When W adatom on freestanding h-BN (monolayer) with a Stone-Wales bond-rotation defect (initial adsorption site, atom arriving from below) is calculated with r²SCAN+rVV10 (remark: this method missed its lab check; the atom heals the defect), the height above the sheet's mid-plane is -1.52 Å.